Nb2O5 (P21/m); r²SCAN+D3(BJ); mean nearest-neighbour (NN) separation for niobium 1.750 Å